1. amorphous InGaZnO4 (cooled at 3 K/ps), O atom (bonded to 2 In, 1 Ga and 1 Zn; 3.60 Å from the defect) at an O vacancy (charge 0; the missing O was bonded to 2 In, 1 Ga and 1 Zn; nearest metals Ga at 1.5 Å, Zn at 1.8 Å, In at 2.0 Å, In at 2.5 Å and Zn at 3.3 Å): r2SCAN meta-GGA (remark: not checked against measurements; a learned potential made the glass; with the core hole its sign may differ) initial-state contribution to the O 1s binding energy shift from the average over O atoms in the defect-free film 0.24 eV, initial-state chemical shift of the O 1s XPS binding energy from the same atom's defect-free value 0.04 eV